Simulation summary

Task: estimate the HSE06 result for Ge3N4 in P31c.
Answer: calculated direct band gap 3.85 eV

Task: estimate the HSE06+D3 result for TlOH in Pnma.
Answer: calculated direct band gap 3.10 eV and crystallographic density D$_x$ 7.22 g/cm3
As measured, TlOH (phase not stated) has a density of 7.44 g/cm³ (298 K).

Q: What does r2SCAN+rVV10 give for KSbSe$_2$ in C2/c, #15?
A: The calculated direct band gap is 1.45 eV.

Q: What does HSE06 give for CaLaO(BO$_3$) in Pmm2, #25?
A: The calculated direct band gap is 3.13 eV.

Task: estimate the r2SCAN+rVV10 result for B$_2$O$_3$-II.
Answer: calculated direct band gap 9.68 eV

Q: What does HSE06 give for NaPa$_3$O$_8$ in I4/mmm, #139?
A: The calculated direct band gap is 4.23 eV.

Q: What does HSE06 give for Na2SrBe2H8 in R-3m?
A: The calculated direct band gap is 5.58 eV.

Task: estimate the HSE06+D3 result for RbNaTe in P4/nmm, #129.
Answer: calculated direct band gap 3.08 eV, crystallographic density D$_x$ 3.81 g/cm3 and energy relative to the most stable decomposition products -48 meV atom⁻¹